Calculated properties

With PBEsol, we obtain for F on the O site (F_O) (next to 4 Gd) in gadolinium titanate pyrochlore (1 out of 28) a substitution energy of 1.1 eV.

With rVV10, we obtain for neutral antisite Se on the W sublattice (Se_W) (next to 6 S) in hexagonal WMoSSe₃ (P6̄m2) (pure-element reservoirs, 36-atom supercell) a formation energy of 4.8 eV.

With PET-OMat-S (machine-learned potential), we obtain for the (1 0 0) face of monoclinic Zr₄Zn₂S (zirconium zinc sulfide) (C2/m) (4.4 Å thin film) a surface energy of 1.6 J/m2.

With LDA, we obtain for a thin (100)-oriented layer of TiFePt₂ intermetallic (film thickness ca. 8 Å, Miller indices {110} referred to the underlying tetragonal lattice) (remark: doubtful) a density of states within about 0.2 eV of the Fermi level of 1.012 states/eV per atom, a spin polarisation near the Fermi level of -52.19 % and a largest spin moment on one atom of 2.931 μB.

With HSE06+D3(BJ), we obtain for triclinic Ta₂AgF₁₂ (tantalum silver fluoride) (P1̄) a calculated band gap of 0.0 eV.

Calculations on the (112̄0) face of rhombohedral RuPt₂Al₄ intermetallic (R3̄m) (10.5 Å thin film) with HSE06 (remark: doubtful: it includes the strain energy of another functional's geometry) yield a surface energy of 1.9 J/m2.

Calculations on Ni on the Pd site (Ni_Pd) in orthorhombic Pd₂B (palladium boride) (Pnnm) (x_Ni = 6.25%) with PBEsol yield a density of states within about 0.4 eV of the Fermi level of 0.271 states/eV per atom.

With r2SCAN, we obtain for the (1 1 0) face of tetragonal HfZr₂CN₂ (I4/mmm) (9.1 Å thin film) a surface energy of 1.6 J/m2.